Computed values

With PBEsol, we obtain for the cadmium mercury selenide Cd₂HgSe₃ (space group P4̄m2) (remark: doubtful: differences from other cells or methods may come from unequal k-meshes, smearings or other settings) an average κ_L at 300 K of 1.557 W/(m·K), a lattice thermal conductivity perpendicular to the c axis at 300 K of 1.792 W/(m·K), a lattice thermal conductivity κ_L along c at 300 K of 1.086 W/(m·K) and a κ_l,avg (300 K, no isotope scattering) of 1.567 W/(m·K).

Calculations on tritin tetroxide (space group P2₁/c) with r2SCAN+rVV10 yield a volume of 16 Å3/atom.

When SrMoO4 (I41/a) is measured, the formation enthalpy is -370 kcal/mol (298 K). Calculations on scheelite-type strontium molybdate (space group I4₁/a) with SOGGA11 (remark: doubtful: it includes the strain energy of another functional's geometry) yield an E_f of -2.3 eV per atom.

With r2SCAN+D3(BJ), we obtain for the calcium magnesium oxide Ca₃MgO₄ (space group Cmmm) (+1.6% strain along the [001] axis, no transverse cell relaxation) a strain energy per atom of 2.306 meV per atom and an applied uniaxial stress (σ > 0 for tension) of 3.625 GPa.

With mBJ, we obtain for Al₃PAsSb (space group C222) a theoretical electronic band gap of 1.6 eV.

Calculations on HfZr2WN4 (space group Pmm2) with HSE06 yield a theoretical electronic band gap of 0.0 eV.

Calculations on Rb₃NbSeTe₃ (space group R3m) (biaxially strained by -1.2% in the (0001) plane) with HSE06 yield a theoretical lowest direct band-gap energy E_dir of 1.888 eV.

With DSH, we obtain for SrAl2S4 (space group I422) (-1.6% biaxial strain in the (110) plane) a theoretical lowest direct band-gap energy E_dir of 5.830 eV.

Calculations on the Sc-Hf-Ir compound Sc₂HfIr₂ (space group P3̄m1) with MACE-MPA-0 (machine-learned potential) (remark: without LO-TO splitting) yield a highest phonon wavenumber at q = 0 (without LO–TO splitting) of 235 cm^-1.

With rVV10, we obtain for MgAlBF8 (space group Cm) a highest Γ-point phonon frequency of the simulation cell of 1104 cm^-1 and a ΔH_mix relative to MgB₂F₈ (C2/m) and MgAl₂F₈ (C2/m) of 9.836 meV per atom.

With HSE06, we obtain for NbWSiC₃ (space group P3m1) (remark: without LO-TO splitting) a highest phonon wavenumber at q = 0 (without LO–TO splitting) of 764 cm^-1.

Calculations on AlPO₂S₂ (space group P1) with EV93 yield an average electron effective mass of 0.89 m_e.